Crystal	Space group	Theory	Static ε_r
Ca2YWO6	P2_1/c	r2SCAN+U and HSE06	26